First-principles data

ordered Ge0.2Si0.8 (space group Cm, No. 8), neutral Li at an interstitial site (Li_i), 30-atom simulation cell, Si-rich chemical potentials by DFT (PBE) → defect formation energy 0.44 eV
Pt7PdGeSi7 (space group Pm), neutral Ge-on-Pt antisite (site 3 of 5), 32-atom cell, from the pure elements by SCAN (remark: doubtful: it includes the strain energy of another functional's geometry) → defect formation energy 3.38 eV
SiGe (space group P1), neutral Si vacancy (site 4 of 4), 32-atom cell, Ge-rich by DFT (PBE) → defect formation energy 2.76 eV
HfTa2C3 (space group P2/m, No. 10), neutral C monovacancy (VC) (site 3 of 4), pure-element reservoirs, 24-atom supercell by SevenNet-l3i5 (machine-learned potential) → defect formation energy 1.20 eV
Sb3As (space group R-3m, No. 166), neutral As interstitial (As_i), As-rich chemical potentials, 32 atoms per supercell, biaxial ε_∥ = +1.5% in (0001) by PET-MAD-S 1.6 (machine-learned potential) → defect formation energy 1.23 eV
GaAl5P6 (space group Pm, No. 6), neutral P interstitial (P_i), pure-element reservoirs, 24-atom supercell by PET-MAD-S 1.6 (machine-learned potential) → defect formation energy 3.68 eV
Zn2GaAl3O8 (space group P1), neutral O vacancy (site 7 of 8), 28-atom cell, from the pure elements by MACE-MPA-0 (machine-learned potential) → defect formation energy 4.29 eV
NiCuAl5 (space group R3m), neutral Ni-on-Cu antisite, 28-atom cell, from the pure elements by MACE-MPA-0 (machine-learned potential) → defect formation energy -0.57 eV
AgO (space group P42/mmc, No. 131), neutral H at an interstitial site (H_i), 32-atom simulation cell, O-rich chemical potentials by DFT (PBE) → defect formation energy -0.42 eV
NbMoS2Se2 (space group P-6m2, No. 187), neutral Se antisite on the Mo site (SeMo), pure-element reservoirs, 24-atom supercell by PET-OMAD-S (machine-learned potential) (remark: doubtful: it includes the strain energy of another functional's geometry) → defect formation energy 4.65 eV
ordered Ta0.4Nb0.6N (space group P-6m2, No. 187), neutral N monovacancy (VN) (site 1 of 3), pure-element reservoirs, 40-atom supercell by PET-OMAD-S (machine-learned potential) → defect formation energy 4.01 eV
Na2MnZnSb2 (space group P-4m2), neutral Na vacancy, 24-atom cell, from the pure elements by PET-OMat-S (machine-learned potential) → defect formation energy 0.94 eV
Ge2SbGaTe5 (space group P3m1, No. 156), neutral Sb antisite on the Te site (SbTe) (next to 3 Ga), pure-element reservoirs, 36-atom supercell by MACE-MPA-0 (machine-learned potential) (remark: doubtful: it includes the strain energy of another functional's geometry) → defect formation energy 0.75 eV
Ge2SiN4 (space group P21/m, No. 11), neutral N monovacancy (VN) (site 3 of 4), pure-element reservoirs, 28-atom supercell by DFT (PBE) → defect formation energy 2.39 eV
ordered Sc0.25In0.75N (space group Pm-3m, No. 221), neutral Sc interstitial (Sc_i), pure-element reservoirs, 32-atom supercell by DFT (PBE) (remark: doubtful: it includes the strain energy of another functional's geometry) → defect formation energy 6.18 eV
Ta2Ag (space group Cmmm), neutral Ta-on-Ag antisite, 36-atom cell, Ag-rich by DFT (r2SCAN) → defect formation energy -1.17 eV